DFT results

| Crystal | Space group | System | Theory | Remark | Result |
|---|---|---|---|---|---|
| Cu | No. 225 | Mn impurity on the (111) surface, non-reconstructed (557) slab, (100)-type close-packed steps, terraces 12.4 Å across, Mn_ad in a terrace fcc site, line density 1/(7.6 Å) parallel to the step | DFT (PBEsol) | converged only to about 0.04 eV | work-function shift Δφ with respect to the clean surface -0.60 eV |
| gas-phase reaction MoH2Cp2 + Si(O)(OSiH3)2 → MoH(OSiH(OSiH3)2)Cp2 | - | second reactant: a molecular model of a silanone, which is an Si=O; surface modeled: silica | ωB97X-D3(BJ) | - | length of the reacting Mo–H bond in the first reactant 1.67 Å; Mayer bond order (MBO) of the reactive Mo–H bond in the first reactant 0.84; net charge on the Mo atom in reactant 1 by Hirshfeld partitioning 0.35 e |
| gas-phase dissociative ionization e⁻ + MoCl3(OMe) → MoCl2(OMe) + Cl⁺ + 2 e⁻ | - | - | CCSD(T)//ωB97X-D3(BJ) | not checked against measurements | reaction threshold energy from thermochemistry at 0 K 16.24 eV |
| WF$_{6}$/α-cristobalite SiO$_{2}$(101), surface groups: 2.4 OSiMe3 nm⁻² + 2.4 OH nm⁻² | - | intact molecule, surface coverage 0.61 nm^-2 | RPBE-D3//r2SCAN+rVV10 | not checked against measurements; one of several forms of this termination | binding energy to the surface (negative if bound) -0.29 eV |
| zinc-blende SiGe | No. 216 | sulfur on the silicon site, atomically ordered alloy, global-minimum geometry for each charge state q | hybrid DFT (HSE06) | not checked against measurements | formation enthalpy change ΔH$_{f}$ of the defect (q = +1, E$_{F}$ = E$_{VBM}$) at -1.5% hydrostatic volumetric strain 32 meV; formation enthalpy change ΔH$_{f}$ of the defect (q = +1, E$_{F}$ = E$_{VBM}$) at +1.5% hydrostatic volumetric strain -34 meV; formation enthalpy change of the defect in charge state +1 with -2% equibiaxial strain in the (001) plane, Fermi energy at the valence-band edge 126 meV; formation enthalpy change of the defect in charge state +1 with +2% equibiaxial strain in the (001) plane, Fermi energy at the valence-band edge 90 meV; ΔE$_{f}$ (q = +1, E$_{F}$ = E$_{VBM}$) at -1% strain under uniaxial stress along [110] 77 meV; ΔE$_{f}$ (q = +1, E$_{F}$ = E$_{VBM}$) at +1% strain under uniaxial stress along [110] 19 meV |
| gaseous PMe3 | - | name: trimethylphosphine | PBE0-D3(BJ)//ωB97X-D3(BJ) | - | VIE 8.36 eV |
| (Li, Zr)-codoped w-GaN with Li on 12.5% and Zr on 25% of cation sites | - | unstressed, disorder represented by a single Ga$_{30}$Zr$_{12}$Li$_{6}$N$_{48}$ quasirandom cell | r2SCAN+rVV10 | not checked against measurements | longitudinal bulk acoustic wave velocity along the c axis, open circuit 6.32 km s⁻¹ |
| gaseous Si(NEt2)(OMe)2 | - | name: (diethylamido)dimethoxosilicon | PBE0-D3(BJ)//ωB97X-D3(BJ) | not checked against measurements | VIE 7.03 eV; AIE 5.58 eV; vertical electron affinity 0.28 eV; EA_adiab 1.20 eV; VDE of the anion 1.99 eV |